Computed values

DFT-r2SCAN predicts that the Rh-Pt-Cu compound Rh2PtCu (space group I-4m2) has a mean interband ε2 from 800 to 2500 nm of 83.
DFT-r2SCAN gives the hafnium zirconium copper silicide HfZr2Cu4Si4 (space group Immm) a mean interband ε2 from 800 to 2500 nm of 23.
DFT-r2SCAN predicts that Ta4In (space group C2/m) has a mean interband ε2 from 800 to 2500 nm of 51.
DFT-r2SCAN predicts that the hafnium zirconium nitride HfZr4N (space group C2/c) has a mean interband ε2 from 800 to 2500 nm of 39.
DFT-r2SCAN predicts that HfPt9Sn2 (space group P4/mmm) has a mean interband ε2 from 800 to 2500 nm of 26.
DFT-r2SCAN predicts that Ba2CaAlSn2 (space group Ibam) has a mean interband ε2 from 800 to 2500 nm of 13.
DFT-r2SCAN gives Sr3Rh3P (space group C2/m) a mean interband ε2 from 800 to 2500 nm of 20.
DFT-r2SCAN gives the Sc-Ti-Al compound Sc3TiAl4 (space group P4/mmm) a mean interband ε2 from 800 to 2500 nm of 25.
DFT-r2SCAN predicts that the Pd-Pt-Bi compound Pd8PtBi2 (space group Immm) has a mean interband ε2 from 800 to 2500 nm of 59.
DFT-r2SCAN predicts that the Hf-Nb-Ir compound Hf6NbIr5 (space group Cmmm) has a mean interband ε2 from 800 to 2500 nm of 37.
DFT-r2SCAN predicts that La3Zr (space group I4/mmm) has a mean interband ε2 from 800 to 2500 nm of 64.
DFT-r2SCAN predicts that the barium magnesium germanide BaMg4Ge2 (space group P4_2/mnm) has a mean interband ε2 from 800 to 2500 nm of 25.
DFT-r2SCAN predicts that ThNiAl4Si2 (space group P4/mmm) has a mean interband ε2 from 800 to 2500 nm of 41.
DFT-r2SCAN predicts that the lanthanum palladium antimonide La2Pd3Sb (space group P6_3/mmc) has a mean interband ε2 from 800 to 2500 nm of 13.
DFT-r2SCAN gives the Sc-Zr compound ScZr (space group Pnma) a mean interband ε2 from 800 to 2500 nm of 34.
DFT-r2SCAN predicts that V3Ni (space group Pm-3n) has a mean interband ε2 from 800 to 2500 nm of 71.